Computed values

Formula; Functional; Remark; Result
tantalum-doped MoS2 with a dopant concentration of 10^20.67 cm⁻³, grown at 1100 °C and anion share 0.85; VASP (PBEsol); -; "log10 of the hole concentration in cm⁻³ 20.67; chemical-potential supersaturation -0.252 eV"
silicon with boron and phosphorus concentrations of 10^19.9 and 10^16 cm⁻³ respectively, grown at 1200 °C under a hydrogen partial pressure of 10^−4 bar and post-annealed at 600 °C; HSE (25% exact exchange in Si, 33% in Ge) defect energies with mass action; -; "log10 of the hole concentration in cm⁻³ 19.90; chemical-potential supersaturation 0.118 eV"
475 °C-annealed GaAs with a GaP content of 30% and magnesium doping of 10^18.9 cm⁻³ (growth conditions: 1000 °C, anion share 0.5, 10^−1 bar hydrogen); VASP (PBEsol with hybrid band edges); -; "log10 of the hole concentration in cm⁻³ 18.83; acceptor level measured from the valence-band edge 0.0260 eV; chemical-potential supersaturation -0.0195 eV"
WSe2, doped with 10^17.1 cm⁻³ As, grown at 1100 °C with anion share 0.3 and 10^−3.5 bar of hydrogen, annealed at 425 °C; our DFT code (r2SCAN); -; "log10 of the hole concentration in cm⁻³ 16.99; acceptor level measured from the valence-band edge 0.0903 eV; log10 concentration at the solubility limit (at./cm³) 19.96; chemical-potential supersaturation -0.970 eV"
Ge, doped with 10^20.35 cm⁻³ Ga, grown at 400 °C with 10^−1 bar of hydrogen, annealed at 300 °C; HSE (25% exact exchange in Si, 33% in Ge) defect energies in mass action; -; log10 of the hole concentration in cm⁻³ 20.35
4H-SiC crystal grown in hydrogen (10^−1 bar, 2200 °C, anion share 1) with Al incorporated at 10^20.7 cm⁻³ and then heat-treated at 1200 °C; HSE06 defect energies in mass action; hydrogen from H2 or its compound with the anion, whichever gives it the lower chemical potential; "log10 of the hole concentration in cm⁻³ 20.36; compensating charge density (log10 of the value in cm⁻³) 19.27; log10 concentration at the solubility limit (at./cm³) 20.30; chemical-potential supersaturation 0.460 eV"
phosphorus-doped ZnTe with a dopant concentration of 10^20.2 cm⁻³, grown at 400 °C and anion share 0.3; VASP (PBEsol); -; "log10 of the hole concentration in cm⁻³ 20.20; chemical-potential supersaturation 0.340 eV"
cadmium-doped InAs with a dopant concentration of 10^20 cm⁻³, grown at 900 °C and anion share 1; VASP (PBEsol with hybrid band edges); -; "log10 of the hole concentration in cm⁻³ 19.60; log10 concentration at the solubility limit (at./cm³) 20.14; chemical-potential supersaturation -0.0287 eV"
niobium-doped WS2 with a dopant concentration of 10^20.7 cm⁻³, grown at 1100 °C and anion share 0.8; HSE06 defect energies in mass action; -; "log10 of the hole concentration in cm⁻³ 20.70; log10 concentration at the solubility limit (at./cm³) 20.66; chemical-potential supersaturation 0.0325 eV"
sodium-doped SnSe with a dopant concentration of 10^19.9 cm⁻³, grown at 660 °C and anion share 1; HSE (33% exact exchange) defect energies in mass action; -; "log10 of the hole concentration in cm⁻³ 19.94; compensating charge density (log10 of the value in cm⁻³) 16.73; log10 concentration at the solubility limit (at./cm³) 20.03; chemical-potential supersaturation -0.0481 eV"
CuI, doped with 10^16.4 cm⁻³ Zn and 10^18.4 cm⁻³ Ag, grown at 200 °C with anion share 1 and 10^−3 bar of hydrogen, annealed at 200 °C; VASP (PBEsol with hybrid band edges); hydrogen from H2 or its compound with the anion, whichever gives it the lower chemical potential; "log10 of the hole concentration in cm⁻³ 19.03; compensating charge density (log10 of the value in cm⁻³) 16.1; chemical-potential supersaturation -0.260 eV"
GaSe, doped with 10^18.5 cm⁻³ Zn, grown at 900 °C with anion share 0.7; our DFT code (r2SCAN); -; "log10 of the hole concentration in cm⁻³ 17.67; acceptor level measured from the valence-band edge 0.149 eV; log10 concentration at the solubility limit (at./cm³) 18.84; chemical-potential supersaturation -0.133 eV"
10^20.6 cm⁻³ Ga-doped Ge–25 at.% Si grown at a temperature of 900 °C; our DFT code (r2SCAN); -; log10 of the hole concentration in cm⁻³ 20.60
550 °C-annealed GaP with an AlP content of 5% and beryllium doping of 10^19.3 cm⁻³ (growth conditions: 720 °C, anion share 0.9, 10^−1 bar hydrogen); VASP (PBEsol); -; "log10 of the hole concentration in cm⁻³ 19.30; log10 concentration at the solubility limit (at./cm³) 19.19; chemical-potential supersaturation 0.0422 eV"
SnS, doped with 10^18.6 cm⁻³ Na, grown at 400 °C with anion share 0.9; VASP (PBEsol with hybrid band edges); -; "log10 of the hole concentration in cm⁻³ 18.83; acceptor level measured from the valence-band edge 0.00140 eV; chemical-potential supersaturation -0.367 eV"
GaAs, doped with 10^20.7 cm⁻³ Be, grown at 1000 °C with anion share 0.65 and 10^−1 bar of hydrogen, annealed at 550 °C; VASP (PBEsol with hybrid band edges); -; "log10 of the hole concentration in cm⁻³ 20.35; acceptor level measured from the valence-band edge 0.0202 eV; chemical-potential supersaturation 0.00644 eV"